Computed values

| compound | case | method | remark | E<sub>⊥</sub> in the film (normal to the film plane, negative if opposing P) [MV/cm] |
|---|---|---|---|---|
| short-circuited Mo(110)/Pca2_1-Hf<sub>0.5</sub>Zr<sub>0.5</sub>O<sub>2</sub>(001)/Mo(110) heterostructure | 8 cation planes thick, ordered alloy, bcc Mo strained to fit the film, abrupt single-domain model, polarization counted from cubic fluorite, with 1/2 O added and 1/2 H added for each outermost cation at its top interface, polarized away from the top interface | RPBE on r2SCAN+rVV10 geometries | not checked against measurements | -1.3 |